anisotropic Eliashberg theory in r2SCAN gives Al3PdSc3Si2 [P-62m] a superconducting temperature by anisotropic Eliashberg theory in r2SCAN, with any correction for spin-orbit coupling of 0.8 K.

anisotropic Eliashberg theory in r2SCAN gives Ba3GaZn [Amm2] (spin-orbit: if heavy) a superconducting temperature by anisotropic Eliashberg theory in r2SCAN, with any correction for spin-orbit coupling of 0.3 K.

anisotropic Eliashberg theory in r2SCAN predicts that Cd2In3Li3 [Immm] has a superconducting temperature by anisotropic Eliashberg theory in r2SCAN, with any correction for spin-orbit coupling of 0.7 K.

anisotropic Eliashberg theory in r2SCAN gives Ca2Zn [I4/mmm] a superconducting temperature by anisotropic Eliashberg theory in r2SCAN, with any correction for spin-orbit coupling of 0.0 K.

anisotropic Eliashberg theory in r2SCAN gives N4Ti3Zr [Cmmm] a superconducting temperature by anisotropic Eliashberg theory in r2SCAN, with any correction for spin-orbit coupling of 14.0 K.

anisotropic Eliashberg theory in r2SCAN gives C2GaV3 [P63/mmc] a superconducting temperature by anisotropic Eliashberg theory in r2SCAN, with any correction for spin-orbit coupling of 0.6 K.

anisotropic Eliashberg theory in r2SCAN gives CuGe2La [Cmcm] a superconducting temperature by anisotropic Eliashberg theory in r2SCAN, with any correction for spin-orbit coupling of 0.3 K.

anisotropic Eliashberg theory in r2SCAN predicts that Ga3Pd2Pr [P6/mmm] has a superconducting temperature by anisotropic Eliashberg theory in r2SCAN, with any correction for spin-orbit coupling of 1.7 K.

anisotropic Eliashberg theory in r2SCAN gives Ga2Ni3Sr [Cmmm] (spin-orbit: if heavy) a superconducting temperature by anisotropic Eliashberg theory in r2SCAN, with any correction for spin-orbit coupling of 0.8 K.

anisotropic Eliashberg theory in r2SCAN predicts that CuOZr3 [Cmcm] has a superconducting temperature by anisotropic Eliashberg theory in r2SCAN, with any correction for spin-orbit coupling of 4.6 K.

anisotropic Eliashberg theory in r2SCAN predicts that La3Pd4Zn4 [Immm] has a superconducting temperature by anisotropic Eliashberg theory in r2SCAN, with any correction for spin-orbit coupling of 0.6 K.

anisotropic Eliashberg theory in r2SCAN predicts that GaIn5Mg4 [P-1] has a superconducting temperature by anisotropic Eliashberg theory in r2SCAN, with any correction for spin-orbit coupling of 1.7 K.